r2SCAN+D3(BJ)-ATM predicts that Pt1 S2 Se2 Sn1 in P2/m, No. 10 (remark: doubtful: it relaxed to a cell whose proportions differ from the given one's by over 8%) has a conduction-band effective mass of 0.51 m0.